Simulation summary

Compound  Case  Theory  Remark  Result
reaction of [Si(C₃H₂O₄)(OH)₃]⁻ with C₃H₄O₄ in water to give [Si(C₃H₂O₄)₂(OH)(H₂O)]⁻ and H₂O  ligand, in any protonation state: malonate  ωB97M-V/SMD//B3LYP-D4 with 12 explicit outer waters plus a DLPNO-CCSD(T) correction found without them  not checked against measurements, and ωB97M-V/SMD's mean absolute error on binding constants is 1.8 log units  common logarithm of the reaction equilibrium constant at 25 °C 2.0
tungsten substituting for gallium near the interface of amorphous SiO₂ on amorphous InGaZnO₄  6.1 Å into the amorphous InGaZnO4 from interface 1  DFT-HSE06  one site in one model; shallow levels aren't counted; includes a wider rearrangement of the stack  charge state stable throughout the band gap of amorphous InGaZnO₄ 3 e
a free-standing (001) film of 4 cation layers cut from tetragonal (P42/nmc) HfO2  indexed on a 3.6 × 3.6 × 5.2 Å cell, with 2 × (O replaced by 2 F) on each face per 25 Å² cell  r2SCAN on r2SCAN+rVV10 geometries  not checked against measurements; the film left that phase as it relaxed, and what it became depends on the search  area-normalized excess energy ΔE/2A (average of both faces, relative to the crystal and free HF and H₂O at 0 K) -1.457 J m-2; ΔE vs. bulk m-phase (P21/c) and free HF and H₂O at 0 K -430.5 meV per cation; substitution energy per O replaced with 2 F, relative to the clean slab, with HF as reactant and H₂O as by-product (negative if exothermic) -2.323 eV; size of the vacuum-level shift from one face to the other 0.01 eV
amorphous SiO₂ surface with an OH density of 4.1 nm⁻²  reaction O-H* + Ru(tmm)(CO)3 → O-Ru(CO)3(tmm·H)* (Ru(tmm)(CO)3 = tricarbonyl(trimethylenemethane)ruthenium) at a full inhibitor layer of trimethoxy(propyl)silane (bound by Si(nPr)(OMe)3 + H* → SiC5H13O2* + CH4O; 2.8 per nm²), less one molecule per cell,, 1.45 nm² cell  r2SCAN+rVV10  an unconfirmed saddle; one patch of a glass that a learned potential made; the slab has a lower form  transition-state Bader charge of the reacting O atom -1.42 e; transition-state Bader charge of the reacting H atom 0.50 e; transition-state Bader charge of the reacting Ru atom 1.02 e; transition-state Bader charge of the reacting C atom -0.18 e